At the PET-MAD-S 1.6 (machine-learned potential) level, Li2CdPb (#225) (on the lattice of Li2CdSb) shows a lowest optical phonon at the zone centre (negative if imaginary) of 67.00 cm⁻¹.

According to DFT (PBEsol), In2PAs (#156) (P3m1 order with 33% unlike pairs) has an energy relative to the P3m1 order with 17% unlike pairs of 0.253 meV/atom.